* a regular Si-Si bond with added H and OH near the interface of SiO2 on Si0.5Ge0.5(001) strained to Si, 1.6 Å into the Si0.5Ge0.5 from interface 1: HSE06 hybrid DFT (remark: one site in one model; a lower structure may be missing; its depth differs with its charge; not checked against measurements) ΔE of passivation with H2 and O2 molecular references at EF = E_midgap(Si0.5Ge0.5), negative = exothermic -2.66 eV, passivation reaction energy (negative if exothermic) from H2O (Fermi level at mid-gap of Si0.5Ge0.5) -0.04 eV
* an O vacancy with added H and OH near the interface of SiO2 on Si(001) (model 3), 0.3 Å into the Si from interface 1: HISS (remark: one site in one model; a lower structure may be missing; not checked against measurements) passivation reaction energy (negative = exothermic) with H2 and O2 molecules as reservoirs, EF at mid-gap of Si -4.12 eV, passivation reaction energy (negative if exothermic) from H2O (Fermi level at mid-gap of Si) -1.36 eV